First-principles data

Compound; System; Method; Remark; Result
substitutional Mn on an Si site at the coincidence interface between tetragonal MoSi2(110) and Si-terminated cubic 3C-SiC(111); substituting on the most compressed Si site, one solute atom per 0.71 nm², matched at 4:9 surface cells, rotated by 0.1°, SiC strained by -2% and -2.3%; DFT-r2SCAN; "not checked against measurements; an idealized interface, with no sites tried inside the SiC"; segregation energy relative to a substitutional site in bulk MoSi2 (negative = favorable segregation) 0.43 eV
Al occupying Si sites at the (211) twin boundary of C11b MoSi2; substituting for Si 3.4 Å from the boundary plane, one solute atom per 0.85 nm²; DFT-r2SCAN; not checked against measurements; segregation energy relative to a substitutional site in bulk MoSi2 (negative = favorable segregation) 0.08 eV
substitutional Sb on an Si site at the coincidence interface between tetragonal MoSi2(110) and TiN(001); substituting on the most compressed Si site, one solute atom per 1.06 nm², matched at 6:12 surface cells, rotated by 1.7°, TiN strained by 2.7% and -3.8%; DFT-r2SCAN; "not checked against measurements; an idealized interface, with no sites tried inside the TiN"; segregation energy relative to a substitutional site in bulk MoSi2 (negative = favorable segregation) 0.05 eV
Sb substituting for Si at the coincidence interface of tetragonal MoSi2(110) with two sheets of graphene; one solute atom per 0.71 nm², matched at 4:13 surface cells, rotated by 13.9°, graphene strained by 2.1% and 1.8%; rev-vdW-DF2; "not checked against measurements; an idealized interface, with no sites tried inside the graphene"; lowest segregation energy, referenced to a substitutional site in bulk MoSi2 (negative values favour segregation) -1.72 eV
tetragonal MoSi2(110) ∥ Ru(0001) coincidence interface with Cl on an Mo site; one solute atom per 1.24 nm², matched at 7:19 surface cells, rotated by 4.2°, Ru strained by 1.6% and 1.3%; DFT-PBEsol; "not checked against measurements; an idealized interface, with no sites tried inside the Ru"; lowest segregation energy, referenced to a substitutional site in bulk MoSi2 (negative values favour segregation) -2.86 eV
Cu_Si at the coincidence interface of tetragonal MoSi2(110) with α-quartz SiO2(0001) terminated by O; one solute atom per 1.59 nm², matched at 9:7 surface cells, rotated by 19°, SiO2 strained by 4.4% and 4%; DFT-PBEsol; "not checked against measurements; an idealized interface, with no sites tried inside the SiO2; the partner has distorted"; lowest segregation energy, referenced to a substitutional site in bulk MoSi2 (negative values favour segregation) -0.61 eV
Cl_Mo substitution at the coincidence-site-lattice interface between tetragonal MoSi2(110) and bcc Ta(110); substituting on the most compressed Mo site, one solute atom per 1.06 nm², matched at 3:7 surface cells, rotated by 24.7°, Ta strained by 1.4% and -3.1%; DFT-r2SCAN; "not checked against measurements; an idealized interface, with no sites tried inside the Ta; a lower, rearranged form isn't counted"; segregation energy relative to a substitutional site in bulk MoSi2 (negative = favorable segregation) -0.27 eV
Cu substituted for Si at the coincidence heterointerface between (110)-oriented tetragonal MoSi2 and (0001)-oriented β-Si3N4; substituting on the most open Si site, one solute atom per 0.53 nm², matched at 3:1 surface cells, rotated by 29.9°, Si3N4 strained by 3.1% and 2.8%; DFT-r2SCAN; "not checked against measurements; an idealized interface, with no sites tried inside the Si3N4"; segregation energy relative to a substitutional site in bulk MoSi2 (negative = favorable segregation) 0.22 eV